DFT results

Task: estimate the MACE-MPA-0 (machine-learned potential) result for monoclinic V2TaCrNb2C6 in C2 (remark: not the ground state).
Answer: elastic Debye temperature 646.4 K

Q: What does PET-OMAD-S (machine-learned potential) give for tetragonal HZO in I41/a?
A: The elastic Debye temperature is 451.5 K.